DFT results

Q: What does GFN1-xTB (tight binding) give for ZrGeSi4N8 (#6) (remark: doubtful)?
A: The electron effective mass is 3.62 m_0.